DFT results

Calculations on Pb2TlKCl8 in P2/m with r2SCAN+rVV10 yield an effective mass mn* for electrons 7° away from [101] of 0.58 m₀, an effective mass mn* for electrons 8° away from [10−1] of 1.7 m₀ and an electron effective mass along the b axis of 39 m₀. Calculations on UCr2Na2S6 in C2/m with r²SCAN yield an electron effective mass along the b axis of 0.82 m₀, a conduction-band effective mass along a of 0.88 m₀ and a me* (⊥ ab) of 5.6 m₀. Calculations on InCs2As in Amm2 with r2SCAN+rVV10 yield a conduction-band effective mass along a of 0.52 m₀, an electron effective mass along the b axis of 1.5 m₀ and a conduction-band effective mass along c of 2.6 m₀. With r2SCAN+U, we obtain for RhFeAc2O6 in P2_1/c a me* (13° from a*) of 1.6 m₀, an electron effective mass along the b axis of 2.0 m₀ and an electron effective mass at 13° from the c axis of 2.3 m₀.